Calculated properties

When the (101̄0) surface of intermetallic Nb₂CuAl₃ (P6₃/mmc, hexagonal) (d_slab = 4.4 Å) is calculated with PBEsol, the surface energy σ is 2.23 J/m^2. We ran rVV10 on a neutral Zr-on-Hf antisite in HfZr3Bi4 (Pmmn) (32-atom cell) and found that its density of states within about 0.4 eV of the Fermi energy is 0.607 states/eV per atom. We ran PBEsol on a neutral hydrogen interstitial defect in intermetallic FeNi₇ (I4/mmm, tetragonal) (periodic cell with 32 atoms) and found that its maximum host-atom displacement Δr_max is 0.037 angstrom. When the (110) surface of intermetallic VNiGa (I4mm, tetragonal) (d_slab = 11.3 Å) is calculated with LDA, the electron work function is 4.47 eV. We ran PBEsol on antimony replacing arsenic (next to 6 Ti) in TiNbCAs (P6̄m2, hexagonal) (sublattice concentration 1/8) and found that its substitution energy E_sub is 1.17 eV. We ran rev-vdW-DF2 on titanium replacing zirconium in ordered Hf₀.₅Zr₀.₅B₂ (P6/mmm, hexagonal) (sublattice concentration 1/4) (remark: doubtful: it includes the strain energy of another functional's geometry) and found that its substitution energy E_sub is 0.25 eV. When the (010) surface of ordered Hg₀.₂Zn₀.₈S₀.₆Se₀.₄ (Imm2, orthorhombic) (d_slab = 7.9 Å) is calculated with PBEsol, the IP is 5.68 eV. We ran vdW-DF2 on Sc2SiSe (R-3m) (remark: doubtful: it includes the strain energy of another functional's geometry) and found that its formation enthalpy is -1.15 eV per atom. We ran LDA on the (100) surface of AcHO₂ (P2₁/m, monoclinic) (d_slab = 17.3 Å) and found that its electron affinity (EA) is 1.88 eV. When a neutral Nb vacancy in Hf2NbMo3 (R-3m) (24-atom cell) is calculated with BLYP, the density of states within about 0.4 eV of the Fermi energy is 0.899 states/eV per atom. When a neutral indium monovacancy (site 1 of 2) in ordered CuIn₀.₇₅Al₀.₂₅O₂ (C2/m, monoclinic) (32-site supercell, all Δμ = 0 relative to the elemental phases) is calculated with r²SCAN+D4 (remark: doubtful: it includes the strain energy of another functional's geometry), the formation enthalpy is 5.75 eV. We ran mBEEF on the (10-10) surface of FrKI2 (R-3m) (12.0 Å film) and found that its electron affinity (EA) is 1.94 eV. We ran PBEsol on La₂Ni₂GeAs (Amm2, orthorhombic) and found that its average volume per atom is 20.2 Å³/atom. We ran BEEF-vdW on the (0001) surface of intermetallic Cu₂Sn₃ (P6₃/mmc, hexagonal) (d_slab = 6.3 Å) and found that its electron work function is 4.20 eV. We ran SevenNet-0 (machine-learned potential) on barium magnesium yttrium oxide (BaMgY₂O₅) (Immm, orthorhombic) and found that its incompressibility is 123 GPa. When Zn substituting for Al in Ru3CuAl4 (P4/mmm) (6.25% Zn) is calculated with rMS-RPBEl, the density of states within about 0.4 eV of the Fermi energy is 0.441 states/eV per atom. We ran HSE06 on the (001) surface of YPdGa (Pnma) (3.8 Å film) and found that its calculated bandgap is 0.00 eV. We ran HSE06 on the (112̄0) surface of cesium zinc arsenide (Cs₄ZnAs₂) (R3̄m, rhombohedral) (d_slab = 15.4 Å) and found that its electron affinity (EA) is 1.72 eV. When bromine replacing selenium (site 3 of 3) in titanium selenide (Ti₅Se₈) (C2/m, monoclinic) (sublattice concentration 1/16) is calculated with optB88-vdW, the density of states within about 0.4 eV of the Fermi energy is 0.767 states/eV per atom. When a neutral Pt vacancy in Ca3YPt4 (I4/mmm) (32-atom cell, from the pure elements) is calculated with PET-OMat-S (machine-learned potential), the formation enthalpy is 1.28 eV. We ran HSE12 on the (010) surface of scandium zirconium oxide (Sc₂Zr₂O₇) (C2/m, monoclinic) (d_slab = 13.3 Å) (remark: doubtful: it includes the strain energy of another functional's geometry) and found that its surface energy σ is 1.12 J/m^2. We ran WC on calcium magnesium sulfide (Ca₂MgS₃) (Immm, orthorhombic) and found that its lowest zone-center optical phonon frequency (negative if imaginary) is 142.5 cm-1. When Zn substituting for Sn in NiAs-type PtSn (P63/mmc) (1 in 24) is calculated with r²SCAN, the substitution energy E_sub is 0.42 eV. When the (010) surface of Ba₄SbBr₅ (C2/m, monoclinic) (d_slab = 7.4 Å) is calculated with r²SCAN, the surface energy σ is 0.39 J/m^2.